DFT results

DFT-r2SCAN gives HfRu8Si7 in Pm-3m a shear modulus of elasticity of 105 GPa and an E of 278 GPa.
r2SCAN+D4 gives Bi4NbO7Cl3 in Cm a mean atomic volume of 16.9 A^3/atom.
DFT-r2SCAN predicts that Ni9Si2As in P4/mmm has a density of 8.56 g/cm^3, an E_hull (compound itself excluded from the hull) of 22 meV/atom, an E_coh per atom of 4.84 eV per atom and a total DOS at the Fermi energy of 0.37 per eV per atom.
DFT-r2SCAN gives Ca16Hf15TeO48 in P1 a formation enthalpy of -3.53 eV per atom.